DFT results

LaAg2Sn (P63/mmc), (11-20) surface, 11.9 Å film by SOGGA => density of states within about 0.2 eV of the Fermi energy 0.672 states/eV per atom
Co2PdGe2 (P4/mbm, No. 127) by r2SCAN => density of states within about 0.2 eV of the Fermi energy 0.546 states/eV per atom